Computed values

Crystal  Symmetry  Case  Theory  Remark  Result  experiment
Pd2CuAl  P4/mmm  -  HSE06 hybrid DFT  -  density of states N(E) averaged over approximately EF ± 0.2 eV 0.170 states/eV per atom; average Fermi velocity 7.728 10⁵ m/s  -
orthorhombic ordered Mg0.5Zn0.5Pd  No. 65  -  r2SCAN+SOC  -  density of states N(E) averaged over approximately EF ± 0.2 eV 0.274 states/eV per atom; average Fermi velocity 8.573 10⁵ m/s  -
rhombohedral GaAgPdCa  No. 160  -  r2SCAN meta-GGA  -  density of states N(E) averaged over approximately EF ± 0.2 eV 0.465 states/eV per atom; average Fermi velocity 7.433 10⁵ m/s; direction-averaged Drude plasma frequency 6.395 eV; in-plane Drude plasma frequency 7.262 eV; bare c-axis plasma frequency ωp,c 4.151 eV; ⟨ρλ⟩ (orientational average) 10.49 10⁻¹⁶ Ω m²  -
cubic SnAgY2  No. 225  -  HSE06 hybrid DFT  -  density of states N(E) averaged over approximately EF ± 0.2 eV 0.568 states/eV per atom; average Fermi velocity 3.934 10⁵ m/s  -
Heusler SnCo2Mn  -  -  DFT (PBEsol)  -  density of states N(E) averaged over approximately EF ± 0.2 eV 0.330 states/eV per atom; average Fermi velocity 5.301 10⁵ m/s; degree of spin polarisation around EF 81.94 %; maximum local spin moment 3.146 μ_B  ordered moment 3.6 μB (L2_1, for Mn)
orthorhombic Co5As  No. 65  -  LDA+SOC  -  density of states N(E) averaged over approximately EF ± 0.2 eV 1.159 states/eV per atom; maximum local spin moment 1.294 μ_B; largest orbital moment magnitude on any atom 0.049 μ_B  -
InAl2NAs2  Cm  on the lattice of InAl2NSb2  r2SCAN+SOC  -  density of states N(E) averaged over approximately EF ± 0.2 eV 0.291 states/eV per atom  -
orthorhombic B4AlSb3As2  No. 44  +1.5% axial strain in the [001] direction  AM05  -  density of states N(E) averaged over approximately EF ± 0.2 eV 0.081 states/eV per atom  -
MoPt8  I4/mmm  -  r2SCAN+SOC  -  density of states N(E) averaged over approximately EF ± 0.2 eV 0.951 states/eV per atom  -
orthorhombic Cu5Os  No. 65  constrained to the OsPt5 lattice  r2SCAN+rVV10  -  density of states N(E) averaged over approximately EF ± 0.2 eV 0.830 states/eV per atom  -
tetragonal Ru2LaSiAs  No. 107  -  LAK  -  density of states N(E) averaged over approximately EF ± 0.2 eV 0.419 states/eV per atom  -
Sr2PtPd  Fm-3m  on the lattice of Ca2PtPd  TPSS  -  density of states N(E) averaged over approximately EF ± 0.2 eV 0.139 states/eV per atom  -
Mo4Ru3Al  P4/mmm  -  HISS  -  density of states N(E) averaged over approximately EF ± 0.2 eV 0.633 states/eV per atom  -
rutile VO2  -  +2% axial strain in the [110] direction  BEEF-vdW  -  density of states N(E) averaged over approximately EF ± 0.2 eV 0.545 states/eV per atom; degree of spin polarisation around EF 99.19 %; maximum local spin moment 1.103 μ_B; E(ε) − E(0) 4.730 meV per atom; applied uniaxial stress (σ > 0 for tension) 7.678 GPa  -
hexagonal ordered Ti0.75Zr0.25C  No. 187  constrained to the Hf3ZrC4 lattice  rVV10  -  density of states N(E) averaged over approximately EF ± 0.2 eV 0.237 states/eV per atom  -
B2 RuV  No. 221  +2% biaxial strain parallel to (110)  DFT (PBEsol)  -  density of states N(E) averaged over approximately EF ± 0.2 eV 1.686 states/eV per atom; average Fermi velocity 2.890 10⁵ m/s; E(ε) − E(0) 12.74 meV per atom; mean biaxial stress (tension positive) 7.370 GPa  -
rhombohedral CuIr3Y2  No. 166  -  r2SCAN meta-GGA  -  density of states N(E) averaged over approximately EF ± 0.2 eV 0.705 states/eV per atom; direction-averaged Drude plasma frequency 4.039 eV; in-plane Drude plasma frequency 4.054 eV; bare c-axis plasma frequency ωp,c 4.009 eV; ⟨ρλ⟩ (orientational average) 12.06 10⁻¹⁶ Ω m²; basal-plane ρλ 11.85 10⁻¹⁶ Ω m²  -
tetragonal GaZn2AuBa  No. 107  -  r2SCAN meta-GGA  -  density of states N(E) averaged over approximately EF ± 0.2 eV 0.503 states/eV per atom; direction-averaged Drude plasma frequency 4.123 eV; in-plane Drude plasma frequency 4.022 eV; bare c-axis plasma frequency ωp,c 4.317 eV; ⟨ρλ⟩ (orientational average) 18.99 10⁻¹⁶ Ω m²; basal-plane ρλ 17.09 10⁻¹⁶ Ω m²  -
TiNbAu  P4/nmm  -  DFT-LDA  -  density of states N(E) averaged over approximately EF ± 0.2 eV 0.925 states/eV per atom  -
CaCuO2  P4/mmm  +0.75% uniaxial strain along [110]  HSE06 hybrid DFT  -  density of states N(E) averaged over approximately EF ± 0.2 eV 0.140 states/eV per atom; E(ε) − E(0) 0.694 meV per atom; applied uniaxial stress (σ > 0 for tension) 2.532 GPa  -
tetragonal RuTi2  No. 139  -  r2SCAN meta-GGA  -  density of states N(E) averaged over approximately EF ± 0.2 eV 0.971 states/eV per atom; average Fermi velocity 3.149 10⁵ m/s; in-plane Drude plasma frequency 5.122 eV; bare c-axis plasma frequency ωp,c 3.013 eV; ⟨ρλ⟩ (orientational average) 9.262 10⁻¹⁶ Ω m²; basal-plane ρλ 7.271 10⁻¹⁶ Ω m²  -
hexagonal SnTaSe2  No. 187  -0.75% axial strain in the [1-100] direction  DFT-LDA  -  density of states N(E) averaged over approximately EF ± 0.2 eV 0.421 states/eV per atom; average Fermi velocity 5.069 10⁵ m/s  -
cubic CoCu7  No. 225  -  DFT (PBEsol)  not the ground state  density of states N(E) averaged over approximately EF ± 0.2 eV 0.695 states/eV per atom; degree of spin polarisation around EF -49.37 %; polycrystalline shear modulus in the Voigt-Reuss-Hill approximation 62.93 GPa; Hill Young's modulus EH 168.3 GPa; single-crystal elastic constant C11 215.2 GPa; single-crystal elastic constant C12 151.1 GPa  -
L21 SnNi2Sc  -  -  HISS  -  density of states N(E) averaged over approximately EF ± 0.2 eV 0.370 states/eV per atom; average Fermi velocity 6.109 10⁵ m/s  -
orthorhombic RhCr  No. 51  -  PBEsol+SOC  -  density of states N(E) averaged over approximately EF ± 0.2 eV 1.002 states/eV per atom  -
VO  R-3m  -  TPSS  -  density of states N(E) averaged over approximately EF ± 0.2 eV 0.700 states/eV per atom; average Fermi velocity 4.582 10⁵ m/s  -
YRhInGa4  P4/mmm  -  DFT (PBEsol)  -  density of states N(E) averaged over approximately EF ± 0.2 eV 0.275 states/eV per atom; polycrystalline shear modulus in the Voigt-Reuss-Hill approximation 48.05 GPa; Hill Young's modulus EH 123.4 GPa; single-crystal elastic constant C11 168.5 GPa; single-crystal elastic constant C12 49.54 GPa; single-crystal elastic constant C13 62.93 GPa  -
Ta2GaB  P63/mmc  -  DFT-LDA  -  density of states N(E) averaged over approximately EF ± 0.2 eV 0.210 states/eV per atom  -
tetragonal Ag8TaSc  No. 83  -  HSE06 hybrid DFT  -  density of states N(E) averaged over approximately EF ± 0.2 eV 0.265 states/eV per atom; polycrystalline shear modulus in the Voigt-Reuss-Hill approximation 41.21 GPa; Hill Young's modulus EH 109.7 GPa; single-crystal elastic constant C11 145.6 GPa; single-crystal elastic constant C12 75.24 GPa; single-crystal elastic constant C13 99.60 GPa  -
tetragonal Ga3AsBi2  No. 119  -  optB88-vdW  -  density of states N(E) averaged over approximately EF ± 0.2 eV 0.108 states/eV per atom  -
La2ZrScGe2  Immm  -  HSE06 hybrid DFT  -  density of states N(E) averaged over approximately EF ± 0.2 eV 0.969 states/eV per atom  -
Nb2GaC MAX phase  P63/mmc  -1.2% biaxial strain in the (11-20) plane  r2SCAN+D3(BJ)-ATM  -  density of states N(E) averaged over approximately EF ± 0.2 eV 0.417 states/eV per atom; E(ε) − E(0) 4.633 meV per atom; mean biaxial stress (tension positive) -4.482 GPa  -